First-principles data

* cubic SrLaAlGeO₆ (#216): HSE06 theoretical E_g 5.19 eV
* monoclinic Mo₃Ru₂Ir₂Zn₃ (#12): r2SCAN volume per atom 14.3 Å³/atom